Mn₅Te₄O₁₂Cl₂ [No. 14] / r2SCAN+U+rVV10 / hole eff. mass (b direction): 4.6 m0 / mh* at 3° from [101̄]: 25 m0
AgBiSeS [P63mc] / r2SCAN+SOC / spin splitting ΔEVB: 59 meV / SOC-induced conduction-band spin splitting: 12 meV / conduction band spin splitting parameter αc: 0.49 eV Å
In₃AsSe₆ [No. 2] / HSE06 / computed smallest direct band-gap energy Eg,dir: 1.95 eV / computed band gap including spin-orbit coupling: 1.41 eV
GaHgLiF₆ [No. 163] / r2SCAN / shortest Ga–F bond length: 1.89 angstrom / shortest Li–F bond length: 2.00 angstrom / shortest Hg–F bond length: 2.32 angstrom
SrCaF5 [P4/mmm] / r2SCAN / net spin moment: 0.14 μB/atom
half-Heusler NiHfSi / HSE06 / computed energy band gap: 0.89 eV
Ac₂TlNaTe₄ [No. 10] / r2SCAN+rVV10 / effective mass of electrons: 0.53 m0
Hg₂TlRbBr₆ [No. 15] / r2SCAN+rVV10 / mean Bader basin volume V_Bader of Rb: 27.9 Å^3 / mean Bader basin volume V_Bader of Tl: 34.4 Å^3 / mean Bader basin volume V_Bader of Hg: 25.7 Å^3 / mean Bader basin volume V_Bader of Br: 38.8 Å^3
Ti₂K₆O₇ [No. 14] / r2SCAN / B/G: 2.04 / longitudinal sound velocity: 4.88 km/s / transverse elastic wave velocity vt: 2.66 km/s / average speed of sound: 2.97 km/s / Debye temperature θD: 330 K / κ_min: 0.79 W/m-K
RhNiNbTa [No. 99] / r2SCAN (remark: metallic, and in good metals electrons carry most of the heat) / B/G: 2.90 / longitudinal sound velocity: 5.21 km/s / transverse elastic wave velocity vt: 2.53 km/s / average speed of sound: 2.84 km/s / Debye temperature θD: 342 K / κ_min: 0.93 W/m-K
MgZn2In [P4/mmm] / r2SCAN / Re εr at 633 nm wavelength: -44 / imaginary part of the dielectric function at 633 nm: 25
Rh₄MnCa₂Sb₃ [No. 115] / r2SCAN / mean atomic volume: 20.3 Å^3/atom
SnK₂O₂ [No. 19] / r2SCAN / B/G: 1.44 / longitudinal sound velocity: 3.71 km/s / transverse elastic wave velocity vt: 2.23 km/s / average speed of sound: 2.46 km/s / Debye temperature θD: 263 K / κ_min: 0.58 W/m-K
Sr₂ZnSi₂O₇ (strontium zinc silicate) [No. 113] / r2SCAN / mean Bader basin volume V_Bader of Sr: 17.1 Å^3 / mean Bader basin volume V_Bader of Zn: 10.6 Å^3 / mean Bader basin volume V_Bader of Si: 2.9 Å^3 / mean Bader basin volume V_Bader of O: 16.4 Å^3
Sn₇Pd₂La₃ [No. 65] / r2SCAN / reflectance at 450 nm: 56 % / reflectance at 550 nm: 55 % / reflectance at 633 nm: 57 % / reflectance at 650 nm: 58 %
Ni₃Mg₂Ge₂ [No. 160] / r2SCAN / Ni 3d PDOS at EF (states/eV/Ni atom): 0.67 / Ge 4s PDOS at EF (states/eV/Ge atom): 0.070 / Ge 4p PDOS at EF (states/eV/Ge atom): 0.48
Ga₄Pt₃Sr₂Ge [No. 115] / r2SCAN / shortest Pt–Ga bond length: 2.51 angstrom / shortest Ga–Ge bond length: 2.61 angstrom / shortest Sr–Ga bond length: 3.32 angstrom
K2ReI4Cl2 [C2/m] / r2SCAN+rVV10 / effective mass of electrons: 5.40 m0
Nd₃NaGeS₇ [No. 173] / r2SCAN / energy separation ΔE to the next valence band: 0.00 eV
Al₁₀Co₂La [No. 63] / r2SCAN / volume-normalized absorption cross section of a small nanosphere in water (400–700 nm): 9.6 μm²/μm³ / volume-normalized absorption cross section of a small nanosphere in water (700–1350 nm): 3.3 μm²/μm³
UNa₂Cs₃Cl₉ [No. 164] / r2SCAN+U / hole effective mass in the ab plane: 20 m0
CuInZrTe2S [Cmcm] / r2SCAN / bulk modulus: 37 GPa
VCrSe₃ [No. 148] / r2SCAN / computed energy band gap: 0.00 eV
AuAgZr₄N₂ [No. 38] / r2SCAN / electronic density of states at the Fermi level N(EF): 0.29 per eV per atom